First-principles data

1. Fe15Co (Pm-3m), neutral He interstitial, 32-atom cell: DFT-r2SCAN N(E) within ~0.4 eV of E<sub>F</sub> 0.630 states/eV per atom, spin polarization P close to the Fermi level -55.65 %, total spin magnetic moment of the cell 82.5 μ_B, highest spin magnetic moment among all atomic sites 2.821 μ_B
2. CaPd<sub>6</sub>As<sub>4</sub> (P-6m2), neutral arsenic vacancy (6-fold site), simulation box of 33 atoms: TM N(E) within ~0.4 eV of E<sub>F</sub> 0.546 states/eV per atom
3. L12 TiRh<sub>3</sub>, ruthenium-for-titanium substitution, substituted fraction x = 1/8: BEEF-vdW N(E) within ~0.4 eV of E<sub>F</sub> 0.905 states/eV per atom
4. Sn<sub>7</sub>Ge<sub>2</sub>Si<sub>7</sub> (P2), antimony-for-tin substitution (site 4 of 5), substituted fraction x = 1/14: r2SCAN+SOC N(E) within ~0.4 eV of E<sub>F</sub> 0.186 states/eV per atom